First-principles data

With r2SCAN+rVV10, we obtain for amorphous Ge9Te84S7 (remark: a learned potential made the glass) a harmonic specific heat at 100 K of 0.174 kJ/(kg K), a harmonic specific heat at 150 K of 0.193 kJ/(kg K), a harmonic specific heat at 200 K of 0.202 kJ/(kg K), a harmonic specific heat at 250 K of 0.206 kJ/(kg K), a harmonic specific heat at 300 K of 0.209 kJ/(kg K) and a harmonic specific heat at 400 K of 0.211 kJ/(kg K). Calculations on amorphous (Nb2O5)0.449(TiO2)0.29(WO3)0.159(SiO2)0.101 with r2SCAN+rVV10 (remark: a learned potential made the glass; the cells have voids) yield a harmonic specific heat at 100 K of 0.199 kJ/(kg K), a harmonic specific heat at 150 K of 0.299 kJ/(kg K), a harmonic specific heat at 200 K of 0.378 kJ/(kg K), a harmonic specific heat at 250 K of 0.438 kJ/(kg K), a harmonic specific heat at 300 K of 0.483 kJ/(kg K) and a harmonic specific heat at 400 K of 0.544 kJ/(kg K). Calculations on amorphous (SiO2)0.754(P2O5)0.093(CaO)0.153 with r2SCAN+rVV10 (remark: a learned potential made the glass) yield a harmonic specific heat at 100 K of 0.276 kJ/(kg K), a harmonic specific heat at 150 K of 0.424 kJ/(kg K), a harmonic specific heat at 200 K of 0.546 kJ/(kg K), a harmonic specific heat at 250 K of 0.646 kJ/(kg K), a harmonic specific heat at 300 K of 0.730 kJ/(kg K) and a harmonic specific heat at 400 K of 0.858 kJ/(kg K). With r2SCAN+rVV10, we obtain for amorphous Zr94Al6 oxide (remark: a learned potential made the glass) a harmonic specific heat at 500 K of 0.556 kJ/(kg K) and a harmonic specific heat at 600 K of 0.574 kJ/(kg K). Calculations on amorphous As28Sb8Te40Se24 with r2SCAN+rVV10 (remark: a learned potential made the glass) yield a harmonic specific heat at 100 K of 0.192 kJ/(kg K), a harmonic specific heat at 150 K of 0.218 kJ/(kg K), a harmonic specific heat at 200 K of 0.230 kJ/(kg K), a harmonic specific heat at 250 K of 0.236 kJ/(kg K), a harmonic specific heat at 300 K of 0.239 kJ/(kg K) and a harmonic specific heat at 400 K of 0.243 kJ/(kg K). Calculations on amorphous (SiO2)0.59(Al2O3)0.205(CaO)0.205 with r2SCAN+rVV10 (remark: a learned potential made the glass) yield a harmonic specific heat at 100 K of 0.270 kJ/(kg K), a harmonic specific heat at 150 K of 0.426 kJ/(kg K), a harmonic specific heat at 200 K of 0.555 kJ/(kg K), a harmonic specific heat at 250 K of 0.660 kJ/(kg K), a harmonic specific heat at 300 K of 0.747 kJ/(kg K) and a harmonic specific heat at 400 K of 0.874 kJ/(kg K). With r2SCAN+rVV10, we obtain for amorphous C90Si10 (mass density 3.235 g cm⁻³) (remark: a learned potential made the glass) a harmonic specific heat at 100 K of 0.0779 kJ/(kg K), a harmonic specific heat at 150 K of 0.197 kJ/(kg K), a harmonic specific heat at 200 K of 0.344 kJ/(kg K), a harmonic specific heat at 250 K of 0.503 kJ/(kg K), a harmonic specific heat at 300 K of 0.659 kJ/(kg K) and a harmonic specific heat at 400 K of 0.934 kJ/(kg K). Calculations on amorphous Si92Ti8 oxide with r2SCAN+rVV10 (remark: a learned potential made the glass) yield a harmonic specific heat at 100 K of 0.258 kJ/(kg K), a harmonic specific heat at 150 K of 0.406 kJ/(kg K), a harmonic specific heat at 200 K of 0.530 kJ/(kg K), a harmonic specific heat at 250 K of 0.635 kJ/(kg K), a harmonic specific heat at 300 K of 0.724 kJ/(kg K) and a harmonic specific heat at 400 K of 0.860 kJ/(kg K). With r2SCAN+rVV10, we obtain for amorphous Ti38Ge33Ta29 oxide (remark: a learned potential made the glass) a harmonic specific heat at 500 K of 0.527 kJ/(kg K) and a harmonic specific heat at 600 K of 0.548 kJ/(kg K). Calculations on amorphous Hf58Si25Nb17 oxide with r2SCAN+rVV10 (remark: a learned potential made the glass) yield a harmonic specific heat at 500 K of 0.416 kJ/(kg K) and a harmonic specific heat at 600 K of 0.433 kJ/(kg K). Calculations on amorphous (SnO2)0.74(Ga2O3)0.105(ZnO)0.155 with r2SCAN+rVV10 (remark: a learned potential made the glass) yield a harmonic specific heat at 100 K of 0.168 kJ/(kg K), a harmonic specific heat at 150 K of 0.250 kJ/(kg K), a harmonic specific heat at 200 K of 0.315 kJ/(kg K), a harmonic specific heat at 250 K of 0.364 kJ/(kg K), a harmonic specific heat at 300 K of 0.400 kJ/(kg K) and a harmonic specific heat at 400 K of 0.446 kJ/(kg K). With r2SCAN+rVV10, we obtain for amorphous Hf58Sr31Ta11 oxide (remark: a learned potential made the glass) a harmonic specific heat at 100 K of 0.138 kJ/(kg K), a harmonic specific heat at 150 K of 0.197 kJ/(kg K), a harmonic specific heat at 200 K of 0.242 kJ/(kg K), a harmonic specific heat at 250 K of 0.275 kJ/(kg K), a harmonic specific heat at 300 K of 0.299 kJ/(kg K) and a harmonic specific heat at 400 K of 0.329 kJ/(kg K). Calculations on amorphous (ZrO2)0.514(La2O3)0.215(Al2O3)0.174(SiO2)0.097 with r2SCAN+rVV10 (remark: a learned potential made the glass) yield a harmonic specific heat at 500 K of 0.531 kJ/(kg K) and a harmonic specific heat at 600 K of 0.550 kJ/(kg K). With r²SCAN, we obtain for amorphous Co76B24 (remark: a learned potential made the glass) a harmonic specific heat at 100 K of 0.225 kJ/(kg K), a harmonic specific heat at 150 K of 0.322 kJ/(kg K), a harmonic specific heat at 200 K of 0.383 kJ/(kg K), a harmonic specific heat at 250 K of 0.421 kJ/(kg K), a harmonic specific heat at 300 K of 0.447 kJ/(kg K) and a harmonic specific heat at 400 K of 0.477 kJ/(kg K). Calculations on amorphous Si0.62Al0.38O1.551N0.172 with r2SCAN+rVV10 (remark: a learned potential made the glass) yield a harmonic specific heat at 500 K of 0.985 kJ/(kg K) and a harmonic specific heat at 600 K of 1.05 kJ/(kg K). Calculations on amorphous Sb34In11Te55 with r2SCAN+rVV10 (remark: a learned potential made the glass) yield a harmonic specific heat at 100 K of 0.169 kJ/(kg K), a harmonic specific heat at 150 K of 0.185 kJ/(kg K), a harmonic specific heat at 200 K of 0.192 kJ/(kg K), a harmonic specific heat at 250 K of 0.195 kJ/(kg K), a harmonic specific heat at 300 K of 0.197 kJ/(kg K) and a harmonic specific heat at 400 K of 0.198 kJ/(kg K).